Simulation summary

melt-quenched amorphous InGaZnO4 (quench rate 3 K/ps), In atom (neighbours O at 2.05, 2.14, 2.15, 2.15 and 2.31 Å; nearest metal Zn at 2.97 Å; 2.11 Å from the defect) with the most spin in its sphere at an O vacancy with one H 2.5 Å away (charge 0; as H on metal; the missing O was bonded to 3 In; the metals nearest to the vacant site are In at 2.1 Å, In at 2.1 Å, In at 2.2 Å, Zn at 2.9 Å and Ga at 3.5 Å) / HSE06 on r²SCAN geometries (remark: not checked against measurements; a learned potential made the glass; it may ionize in a larger cell; this method's Ga and In couplings were 30 to 70% too small in two measured radicals; the isotropic part lacks core polarization; this form is never the stable one in HSE06) / isotropic ¹¹⁵In HFCC: 1239 MHz / ¹¹⁵In hyperfine interaction along the principal axis of weakest coupling: 1190 MHz / second-strongest principal hyperfine coupling to the indium-115 nucleus: 1192 MHz / largest-magnitude principal value of the ¹¹⁵In hyperfine tensor: 1334 MHz